Simulation summary

PBE+D3 run on BiSbTe3 (space group R3m), atomically thin sheet, 1 layer finished: ionization potential = 5.04 eV
PBE+D3(BJ) run on 3R-MoSe2 (space group R3m), atomically thin sheet, 1 layer finished: ionization potential = 5.29 eV
HSE06 hybrid DFT run on GeTiO3, sheet finished: ionization potential = 6.33 eV
DFT (PBE) run on (110) 3C-AlN surface, 6.2 Å film finished: ionization potential = 5.68 eV [measured: AlN (P63mc): ionisation energy 9.5 eV (air-exposed epitaxial film, unchanged after sputter and anneal, synchrotron ARUPS)]